compound	space group	case	method	remark	computed Eg [eV]	experiment
ThZr15O32	P1	-	PBE0	-	6.15	-
ordered Cu3Ta0.5Nb0.5S4	P-4m2	-	DFT-HSE06	-	2.68	-
LaNiSb	P63/mmc	-	HSE06 with spin-orbit coupling	-	0.00	-
PtSe	P42/mmc	-	r²SCANh	-	0.83	-
ordered Cd0.8Zn0.2Te	I-4	-	DFT-HSE06	-	1.69	Cd0.8Zn0.2Te (alloy, F-43m): optical gap 1.57 eV (300 K, transmission cut-on energy, optical transmission)
Sr2GaGeP	Cmc21	-	DFT-HSE06	-	0.00	-
Dy6MoO12	R-3	-	DFT-HSE06	4f levels left out	3.52	-
ordered Mg0.25Cd0.25Zn0.5Se	I-4	-	DFT-HSE06	-	2.47	-
Cu73Si23	P-6m2	no spin	DFT-r2SCAN	-	0.00	-
Pd4Au3	Immm	-	DFT-r2SCAN	-	0.00	-
CuCrO2	R-3m	-	r²SCAN+U	-	2.38	band gap 3.2 eV
La2Te4O11	C2/c	-	DD-r²SCANH with spin-orbit coupling	-	5.59	-
ZnMnSn2O6	R3	-	DFT-HSE06	-	2.07	-
NbMoN2	Pmmn	-	DFT-r2SCAN	-	0.00	-
lanthanum tantalum oxynitride (LaTaON2)	Fmmm	-	DFT-r2SCAN	-	0.99	LaTaON2 (perovskite): optical gap 2.0 eV (powder, 298 K, diffuse reflectance onset)
Sr24MnIr7O48	P-1	-	DFT-HSE06	-	0.40	-